Calculated properties

Crystal, Symmetry, Functional, Remark, Bulk elastic modulus [GPa], lab value
In2SiSTe2, P3m1, PBEsol, doubtful: it relaxed to a cell whose proportions differ from the given one's by over 8%, 45, -
Zn2AgHf, Fm-3m, LDA, -, 135, -
NaLiGeF6, P312, PBEsol, -, 34, -
PtPdNb6, Pm-3, r²SCAN, -, 208, -
ScZrF6, Fm-3m, SevenNet-0 (machine-learned potential), -, 72, -
SrCd4O5, I4/m, WC, -, 139, -
Sr6As3ICl2, C2/m, MACE-MPA-0 (machine-learned potential), -, 29, -
CuPdRuNb, Pmmm, MACE-MPA-0 (machine-learned potential), -, 230, -
Mo5NbW2, C2/m, HSE06, -, 286, -
Zn3TeN4, I-42m, PET-OMat-S (machine-learned potential), -, 129, -
Rh, R-3m, PBEsol, -, 296, Rh (Fm-3m): bulk modulus = 270.4 GPa (measurement temperature between 1 and 300 K)
NbW3, Immm, SevenNet-0 (machine-learned potential), -, 296, -